Calculated properties

Formula  Symmetry  System  Theory  Remark  Result
Al4C2Si  R-3m  (11-20) surface, 3.6 Å film  r2SCAN  -  E_vac − E_VBM 4.6 eV
In2Ga2Al3P7  I-4m2  neutral Al_Ga center, relative to the pure elements, supercell of 28 atoms  revPBE+D3(BJ)  doubtful: it includes the strain energy of another functional's geometry  defect formation enthalpy ΔH_f -0.3 eV
CoAl6  -  (001)-oriented slab, thickness ≈ 13 Å, Ti substituted for the outermost Al  PBE  -  work function Φ 3.3 eV
Si3C2Ge  Pmm2  In substituting for Si (site 2 of 4), 1 in 12  TPSS  -  average DOS within approximately ±0.4 eV of the Fermi level 0.113 states/eV per atom
LuTe  P6_3/mmc  -  PBEsol  -  cell parameter a 3.999 Å; unit cell dimension c 7.639 Å
(11-20) CaHfNP surface  R3m  slab thickness = 7.0 Å  rev-vdW-DF2  doubtful: it includes the strain energy of another functional's geometry  surface energy 1.2 J/m2
NaLiTaNbO6  R3  -  r2SCAN  -  hole effective mass (harmonic mean over directions) 2.361 m_0; mixing enthalpy with respect to R3 Li2TaNbO6 and R3 Na2TaNbO6 17.71 meV per atom
ordered InP0.5Sb0.5  P3m1  neutral Sb_P center, 36-atom supercell  r2SCAN  -  average outward breathing displacement of the defect's nearest neighbours 0.194 Å; maximum atomic displacement in the host lattice 0.239 Å
(100) RbMoRuAs2 surface  I-4m2  slab thickness = 3.9 Å  PBE  -  work function Φ 4.1 eV
Cd2PCl  R3m  S_Cl center, +2.4% biaxial strain in the (0001) plane (indexed on the ordered cell), 1 in 7  PBEsol  -  substitutional energy 0.2 eV
(11-20) Ga2AlP2Sb surface  P3m1  slab thickness = 4.0 Å  PBE+D3  -  E_vac − E_VBM 5.2 eV
GeC7  P-43m  P substituting for Ge, 1 in 8  MACE-MPA-0 (machine-learned potential)  -  substitutional energy -2.9 eV
In3AsSb2  P3m1  Pb substituting for In (next to 1 As and 3 Sb), 1 in 12  PBE  doubtful: it includes the strain energy of another functional's geometry  substitutional energy 0.8 eV
HfReSi  P31m  -  r2SCAN  -  cell parameter a 6.935 Å; unit cell dimension c 3.383 Å
Li3Bi  P6_3/mmc  Se_Bi center, 1 in every 6 substituted  revPBE+D3(BJ)  doubtful: the moment doesn't fit the electron count, so bands are partly filled on this k-mesh  net spin magnetic moment per cell 0.772 μB; largest single-site spin moment (m_max) 0.096 μB
BaCu2As2  -  (101)-oriented slab, ~8 Å thick, indexed on the ordered crystal's axes  PBEsol  -  cell parameter a 4.208 Å; b lattice parameter 11.97 Å; average nearest-neighbor distance 2.541 Å; geometric thickness (center to center of the outermost atoms) 6.674 Å